Calculated properties

HfTiN2 (P63/mmc) was studied in r²SCAN, where its volume equals 10.7 Å^3/atom.
Mo9O23F8 (Cm) was studied in r2SCAN+U+rVV10, where its bulk elastic modulus equals 56 GPa.